DFT results

Q: What does HSE give for the Te_Mg defect in MgAl₂O₄ spinel (Fd-3m) (1 of 8 replaced)?
A: The length of lattice vector a is 8.162 angstrom, the average bond length at the dopant site (4 nearest neighbors) is 2.217 angstrom and the relative change in volume per atom is 3.135 %.

Q: What does DD-RSH-CAM give for alpha-SrSiO₃ (C2/c)?
A: The calculated largest Eg near the Fermi energy is 8.968 eV and the calculated E_LUMO − E_HOMO is 8.968 eV.

Q: What does GGA-PBEsol give for a neutral Se vacancy (site 2 of 3) in Sc5TeSe5 (P-1) (33-atom cell)?
A: The electronic DOS in a window of about ±0.4 eV centered on the Fermi energy is 0.477 states/eV per atom.

Q: What does r²SCAN give for monoclinic Na₅CuAs₂ (C2/m)?
A: The calculated energy gap is 0.9 eV.